TaCoGe (space group Pnma), electrons / HSE06+SOC / thermopower at 300 K for a doping level of 1e+18 cm⁻³ 10 uV/K / thermopower at 300 K for a doping level of 1e+19 cm⁻³ 10 uV/K / thermopower at 300 K for a doping level of 1e+20 cm⁻³ 9 uV/K / thermopower at 300 K for a doping level of 1e+21 cm⁻³ -12 uV/K